{"formula": "Cu2 Ga3 Ti3", "sg": "No. 189", "xc": "DFT (PBEsol)", "density of states N(E) averaged over approximately E_F ± 0.2 eV [states/eV per atom]": 0.769}
{"formula": "Co1 Pd1 Si4", "sg": "No. 166", "xc": "DFT (PBEsol)", "density of states N(E) averaged over approximately E_F ± 0.2 eV [states/eV per atom]": 0.180}
{"formula": "Cr3 Ni5", "sg": "No. 65", "xc": "DFT-LDA", "remark": "doubtful", "density of states N(E) averaged over approximately E_F ± 0.2 eV [states/eV per atom]": 1.342, "spin polarization ratio near the Fermi energy [%]": 36.09, "maximum local spin moment [μB]": 1.036}
{"formula": "Ag3 Nb5", "sg": "No. 35", "xc": "MS0", "density of states N(E) averaged over approximately E_F ± 0.2 eV [states/eV per atom]": 0.793}